DFT results

Q: What does DFT (PBE) give for MgNiCr4O8 (F-43m) (+2.4% biaxial strain in the (111) plane)?
A: The maximum atom-resolved spin moment is 2.795 μB.

Task: estimate the DFT (r2SCAN) result for orthorhombic Cr5 O8 Tl1 (Pmna, #53).
Answer: maximum atom-resolved spin moment 3.670 μB

Task: estimate the PBE+U result for orthorhombic Hf1 O8 V2 Zr1 (C222, #21).
Answer: maximum atom-resolved spin moment 1.008 μB

Task: estimate the DFT (r2SCAN) result for orthorhombic Cr1 Mn1 O4 (Cmcm, #63).
Answer: maximum atom-resolved spin moment 4.410 μB